{"compound": "BiCa2Cl", "space_group": "R-3m, No. 166", "system": "gap: HSE06, wavelength: 589, thickness: 500", "method": "r2SCAN+rVV10", "theoretical Kane energy at the minimum direct band gap [eV]": 1.28}